Computed values

Compound; Symmetry; Functional; Crystal density [g/cm^3]; Energy relative to the most stable decomposition products [meV/atom]; Cohesive energy [eV atom⁻¹]
trigonal Ba5Ta2Nb2O15; P-3m1; r²SCAN; 7.09; 8; 6.65